{"compound": "Cd8SeTe7", "space_group": "P3m1", "system": "substitutional chlorine on the selenium site, 1 in 4", "method": "PBEsol", "remark": "doubtful: the moment doesn't fit the electron count, so bands are partly filled on this k-mesh", "total spin moment ms of the cell [Bohr magnetons]": 0.556, "maximum atom-resolved spin moment [Bohr magnetons]": 0.036}
{"compound": "(110)-oriented MnNi2Zn surface", "space_group": "Fm-3m", "system": "4.0 Å film", "method": "HISS", "remark": "doubtful", "spin polarization near the Fermi level [%]": 4.38}
{"compound": "Cd4PbSn3S8", "space_group": "Pmm2", "method": "PET-OMat-S (machine-learned potential)", "formation energy per atom [eV/atom]": -0.47}
{"compound": "3R-niobium diselenide", "system": "substitutional tantalum on the niobium site, 14.3% Ta", "method": "r2SCAN+D3(BJ)", "unit cell dimension a [Å]": 3.457, "unit-cell parameter c [Å]": 19.21, "mean dopant-site bond length (CN = 6) [Å]": 2.582, "lattice volume change on a per-atom basis [%]": 0.222}
{"compound": "(001)-oriented manganese hexafluorotitanate surface", "space_group": "Fm-3m", "system": "7.9 Å film", "method": "PBEsol+DMFT", "max. long-lived d moment (PM state) [Bohr magnetons]": 4.910, "maximum equal-time d-shell moment [Bohr magnetons]": 4.919}
{"compound": "Ti2Al", "space_group": "Pnma", "method": "r2SCAN+D3(BJ)", "formation energy per atom [eV/atom]": -0.35}
{"compound": "hR24-WB3", "space_group": "R-3m", "method": "r2SCAN+SOC", "volume [Å3/atom]": 9.1}
{"compound": "Zr5FePt2", "space_group": "Pbam", "system": "(100) surface, 3.6 Å film", "method": "N12", "remark": "doubtful: it includes the strain energy of another functional's geometry", "surface energy [J m⁻²]": 1.72}
{"compound": "Sn2SiGe2", "space_group": "P1", "method": "r2SCAN", "remark": "doubtful: the average over energy may be far from the value at the Fermi level itself, and can even change the other way", "mean density of states in a window of roughly ±0.4 eV centred on EF [states/eV per atom]": 0.062}
{"compound": "(100)-oriented TaRu2Ge surface", "space_group": "I4/mmm", "system": "8.3 Å film", "method": "r2SCAN", "surface energy [J m⁻²]": 2.43}
{"compound": "Ba4Ga2O", "space_group": "P21/m", "system": "neutral Ga vacancy (7-fold site), 28-atom cell", "method": "HSE06", "mean density of states in a window of roughly ±0.4 eV centred on EF [states/eV per atom]": 0.607}
{"compound": "SrNi2F6", "space_group": "P-31m", "method": "r2SCAN", "maximum atom-resolved spin moment [Bohr magnetons]": 1.757}